Simulation summary

According to r2SCAN, TaW2CN2 in Amm2 has a mean atomic volume of 10 Å³/atom.
At the PBEsol level, HfZrW2Re2 in Imm2 shows a mean atomic volume of 18 Å³/atom.
According to PBEsol, PtNi3Al4 in P4/mmm has a mean atomic volume of 12 Å³/atom.
According to PBE, Pb2Ge5Si5 in P3m1 has a mean atomic volume of 25 Å³/atom.